Simulation summary

formula  system  method  shortest bond length Mg-O [Å]  longest bond length Mg-O [Å]  bond length Mg-O (to the adsorbate) [Å]
bare MgO(100)  surface Mg atom (bonded to 5 O, and to O of the adsorbate; 0.1 Å above the adsorbate-free surface's top heavy atom) beside intact adsorbed MeOH, coverage 0.71 per nm²  r2SCAN+rVV10  2.06  2.20  2.18